First-principles data

Q: What does PBEsol, quasi-harmonic to first order give for filled skutterudite LaRu₄Sb₁₂?
A: The mean linear thermal expansion from 300 to 1000 K by PBEsol is 9.3 10⁻⁶/K, the mean linear thermal expansion at 300 K by PBEsol is 8.9 10⁻⁶/K, the mean Grüneisen parameter at 300 K by PBEsol is 1.63 and the thermal pressure coefficient at 300 K by PBEsol is 2.79 MPa/K.